N<sub>2</sub>H<sub>4</sub> on the Ru(0001) surface at a cod precoverage of 1.3 molecules nm⁻², 1.59 nm² cell, cod: 1,5-cyclooctadiene | rev-vdW-DF2 | smallest bond length between N of the adsorbate and Ru of the surface: 2.20 Å | N–H bond distance in the adsorbate: 1.03 Å | N-N bond length of the adsorbed species: 1.47 Å